crystal & space group & system & method & remark & result \\
\hline
4H-SiC & P63mc & C on Si's site next to Cl on C's site, on the hexagonal site of C and the quasi-cubic site of Si, net spin 1 μB at charge +2 and 0 μB at charge +1, in a metastable form at charge +2 & r²SCAN & such values missed their lab check & energy released on relaxing charge state +2 from the equilibrium geometry of charge state +1 to its own 0.64 eV; Huang–Rhys factor S for relaxation in charge state +2 from the geometry of charge state +1 9.9; effective vibrational energy ħΩ of the charge +2 state along the +2/+1 configuration coordinate 60 meV; energy released on relaxing charge state +1 from the equilibrium geometry of charge state +2 to its own 0.37 eV; Huang–Rhys factor S for relaxation in charge state +1 from the geometry of charge state +2 6.4; effective vibrational energy ħΩ of the charge +1 state along the +2/+1 configuration coordinate 51 meV \\
α-Al2O3 & R-3c & Nb on Al's site, net spin 1 μB at charge +1 and 2 μB at charge 0 & DD-r2SCAN & such values missed their lab check & energy released on relaxing charge state +1 from the equilibrium geometry of charge state 0 to its own 1.23 eV; Huang–Rhys factor S for relaxation in charge state +1 from the geometry of charge state 0 15; effective vibrational energy ħΩ of the charge +1 state along the +1/0 configuration coordinate 73 meV; energy released on relaxing charge state 0 from the equilibrium geometry of charge state +1 to its own 1.27 eV; Huang–Rhys factor S for relaxation in charge state 0 from the geometry of charge state +1 16; effective vibrational energy ħΩ of the charge 0 state along the +1/0 configuration coordinate 71 meV \\
monoclinic HfO2 & - & Lu_Hf–F_O complex, O site in a shell of 3 Hf, mean radius 2.08 Å, charge states 0 and -1 with net moments of 0 μB and 1 μB respectively & HISS & depends on the cell's size; such values missed their lab check & energy released on relaxing charge state 0 from the equilibrium geometry of charge state -1 to its own 1.16 eV; Huang–Rhys factor S for relaxation in charge state 0 from the geometry of charge state -1 29; effective vibrational energy ħΩ of the charge 0 state along the 0/-1 configuration coordinate 34 meV; effective vibrational energy ħΩ of the charge -1 state along the 0/-1 configuration coordinate 31 meV \\
HfZrO4 & Pc & Ti on Hf's site, net spin 1 μB at charge +1 and 0 μB at charge 0 & HSE06 & the same atoms are lower as another defect; from an extrapolated curve; such values missed their lab check & energy released on relaxing charge state +1 from the equilibrium geometry of charge state 0 to its own 1.09 eV; Huang–Rhys factor S for relaxation in charge state +1 from the geometry of charge state 0 30 \\
α-quartz SiO2 & - & Li_i–N_O complex, net spin moment: 1 μB for charge -1, 0 μB for charge -2, metastable defect configuration for charge -2 & HSE06 & one charge is never the lowest (negative U); the pair isn't bound at some charges; from an extrapolated curve; such values missed their lab check & energy released on relaxing charge state -2 from the equilibrium geometry of charge state -1 to its own 2.14 eV; Huang–Rhys factor S for relaxation in charge state -2 from the geometry of charge state -1 45 \\
wurtzite GaN & P63mc & Li on Ga's site next to Zn on Ga's site, net spin 2 μB at charge -1 and 1 μB at charge -2 & DD-r2SCAN & the pair isn't bound at some charges; from an extrapolated curve; such values missed their lab check & energy released on relaxing charge state -1 from the equilibrium geometry of charge state -2 to its own 0.64 eV; Huang–Rhys factor S for relaxation in charge state -1 from the geometry of charge state -2 15 \\
diamond cubic Si & Fd-3m & Ag on Si's site & HSE06 & unreliable, as a larger cell changes the relaxation energy greatly & lattice reorganization energy λ (h⁺ capture, initial q = -1) 0.15 eV \\